With rev-vdW-DF2, we obtain for the band of the antisymmetric C-H stretch of CH3 bonded to N (the higher in wavenumber of 2 such; one mode per cell) at the reacting site after the step O-Hf(C5H5)(NMe2)2* → O-HfH(C5H5)(NMe2)* + MeN=CH2 (earlier: HfCp(NMe2)3 binds at O-H and loses NMe2 as HNMe2) on α-cristobalite SiO2(101) with 4.9 single silanols per nm² (1.6 nm² cell) (remark: such values missed their lab check in r2SCAN+rVV10; the product may have lower forms) a wave number (harmonic) of 3031 cm-1.

Calculations on indium-site carbon (CIn) in wurtzite InN (P63mc, hexagonal) (using elemental reference phases for the atomic chemical potentials) with rev-vdW-DF2 with HSE06 band edges (remark: an unsure finite-size correction; not checked against measurements) yield a formation energy (EF = Eg/2) of 2.23 eV and a most stable charge state with the Fermi level at midgap of 1 e.

Calculations on w-AlN:In with In at 8.33% of cation sites, filling adjacent (0001) cation layers successively (stress: 0, cell: Al44In4N48, polarization switching: homogeneous, path: via layered hexagonal) with r²SCAN+rVV10 yield a transition-state cell volume normalized per cation site of 20.28 Å3, a c/a at the transition state of 1.272 and a calculated electronic band gap (at the transition state) of 3.3 eV.

Calculations on Re on Rh's site in Rh (Fm-3m) with r2SCAN meta-GGA (remark: the same calculation in PBEsol missed its lab check) yield a relaxation volume ΔV_rel of 0.8 Å3, a slope of the defect formation energy versus biaxial strain in the (111) plane (tensile positive) of -20 meV/% and a formation energy change per unit tensile strain under [100] uniaxial stress of -5 meV/%.